Calculated properties

r2SCAN meta-GGA run on tetragonal Li2SrGeS4(100) (space group I-42m, tetragonal), top layer 2 S, then Li2SrGe finished: outer atoms move out from slab middle (S) = 0.09 Å
HSE06 hybrid DFT run on monoclinic HfO2 (space group P21/c), N on O's site next to Ta on Hf's site (remark: N_O–Ta_Hf(+6) has rearranged away from the named sites; N_O–Ta_Hf(+6) may not be converged; shallow levels aren't counted) finished: highest stable charge = 6 e
r2SCAN with HSE06 band edges run on andalusite (Al2SiO5), missing Si atom (remark: further charges may be stable) finished: unpaired electrons (charge +2) = 0.00, unpaired electrons (charge +1) = 1, unpaired electrons (charge -1) = 1, unpaired electrons (charge -2) = 0.00, unpaired electrons (charge -3) = 1, unpaired electrons (charge -4) = 0.00
r2SCAN with HSE06 band edges run on rhombohedral BaSb2B2O7 (space group R32, rhombohedral), Sm atom occupying a Sb lattice site finished: unpaired electrons outside 4f shells (charge +1) = 1, unpaired electrons outside 4f shells (charge 0) = 0.00
r2SCAN meta-GGA run on β-SiC, missing C atom complexed with a missing Si atom (remark: v_Si can rearrange into a lower defect) finished: binding energy (positive if they attract) (v_C(+2) + v_Si(-1) → v_C–v_Si(+1)) = 3.11 eV, binding energy (positive if they attract) (v_C(+1) + v_Si(-1) → v_C–v_Si(0)) = 3.68 eV, binding energy (positive if they attract) (v_C(0) + v_Si(-1) → v_C–v_Si(-1)) = 3.49 eV
r2SCAN+rVV10 with HSE06 band edges run on cubic gold niobium telluride (Au3NbTe4) (space group P-43m, cubic), missing Au atom, at the chemical potential limit most favorable to the defect finished: formation energy with Fermi level in mid gap = 0.00 eV
HSE06 hybrid DFT run on tetragonal ordered BaZr0.125Ti0.875O3(100) (space group I4mm, tetragonal), top layer ZrTi7O16, then Ba8O8, from the bulk band edges finished: ionization potential = 7.24 eV
r2SCAN+rVV10 run on monoclinic yttrium indium chloride (YIn4Cl7) (space group C2/m, monoclinic) finished: nearest neighbours (Y–Cl) = 2.61 Å, nearest neighbours (In–Cl) = 2.75 Å